According to r2SCAN+U, NiCrO2 (R-3m) has a total magnetic moment per atom of 0.50 Bohr magnetons per atom.
At the DFT (r2SCAN) level, CaMgF4 (C2/c) shows a total magnetic moment per atom of 0.00 Bohr magnetons per atom.
At the r2SCAN+rVV10 level, Bi2PtI2 (I4/m) shows a total magnetic moment per atom of 0.00 Bohr magnetons per atom.
According to PBE+U, SrLa3Co2O8 (Cm) (remark: the magnetic order is undecided) has a total magnetic moment per atom of 0.21 Bohr magnetons per atom.
According to DFT-PBE, CrRe2O6 (P42/mnm) has a total magnetic moment per atom of 0.00 Bohr magnetons per atom.
At the DFT (r2SCAN) level, CsSnI3 (C2/m) shows a total magnetic moment per atom of 0.00 Bohr magnetons per atom.
According to DFT (r2SCAN), Cs3Li3As2 (P-3m1) has a total magnetic moment per atom of 0.00 Bohr magnetons per atom.
At the DFT-PBE level, ScNi2Ga (Pnma) shows a total magnetic moment per atom of 0.00 Bohr magnetons per atom.
At the DFT (r2SCAN) level, NaLi2N3 (P2/m) shows a total magnetic moment per atom of 0.00 Bohr magnetons per atom.
According to DFT (r2SCAN), IrF4 (Fdd2) has a total magnetic moment per atom of 0.20 Bohr magnetons per atom.
According to DFT (r2SCAN), Mn6Ir2N (I4/mmm) has a total magnetic moment per atom of 0.00 Bohr magnetons per atom.
According to r2SCAN+rVV10, SrMn2As2 (I4/mmm) has a total magnetic moment per atom of 0.00 Bohr magnetons per atom.
At the DFT (r2SCAN) level, Ce3Ni6Al14Ge6 (P-3m1) (remark: the magnetic order is undecided) shows a total magnetic moment per atom of 0.03 Bohr magnetons per atom.
At the DFT-PBE level, Mn2GaC MAX phase (P63/mmc) shows a total magnetic moment per atom of 0.91 Bohr magnetons per atom.
According to DFT (r2SCAN), Zn3HfTaN5 (P21) has a total magnetic moment per atom of 0.00 Bohr magnetons per atom.
At the HSEsol level, Cd4GeS6 (Cc) shows a total magnetic moment per atom of 0.00 Bohr magnetons per atom.
At the DFT (r2SCAN) level, PtCdGa (P4/nmm) shows a total magnetic moment per atom of 0.00 Bohr magnetons per atom.
According to DFT (r2SCAN), alpha-CoSO4 has a total magnetic moment per atom of 0.00 Bohr magnetons per atom.
According to hybrid DFT (HSE06), Pb2HfTiO6 (Pmm2) has a total magnetic moment per atom of 0.00 Bohr magnetons per atom.
At the r2SCAN+U level, Fe4(PO4)3(OH)3 (C2/c) shows a total magnetic moment per atom of 0.00 Bohr magnetons per atom.
At the DFT-PBE level, Mg2In2Te5 (P21) shows a total magnetic moment per atom of 0.00 Bohr magnetons per atom.
According to r2SCAN+rVV10, Na2NiTi5O12 (Pm) has a total magnetic moment per atom of 0.00 Bohr magnetons per atom.
According to hybrid DFT (HSE06), Na3BiO4 (P2/c) has a total magnetic moment per atom of 0.00 Bohr magnetons per atom.
According to DFT (r2SCAN), PbSeO4 (I41/a) has a total magnetic moment per atom of 0.00 Bohr magnetons per atom.